Computed values

PBEsol on HSE06 geometries gives In on Sn's site next to In on Sn's site in rutile SnO2 (P42/mnm) (charge -1, spin 1/2, about Cs symmetry, nucleus: Sn with 6 O at 2.03 to 2.09 Å, 3.71 Å from the atom with the most spin) (remark: the isotropic part lacks core polarization) a Fermi contact term of the ¹¹⁹Sn hyperfine interaction of 29.7 MHz and a ¹¹⁹Sn dipolar hyperfine coupling T (A∥ = a_iso + 2T) of -0.25 MHz.